Calculated properties

Formula & Functional & La-N distance to the leaving ligand in the reactant [Å] & Total Wiberg-Mayer bond order to the leaving ligand & Relaxed force constant of the bond that breaks [N/m] & Bader charge on the leaving ligand in the reactant [e] & Electronic dissociation energy to unrelaxed fragments [kJ/mol] \\
\hline
the gas-phase reaction LaCp2(NMe2) → LaCp2 + NMe2 & PBE0-D3(BJ) & 2.261 & 0.98 & 186 & -0.64 & 337 \\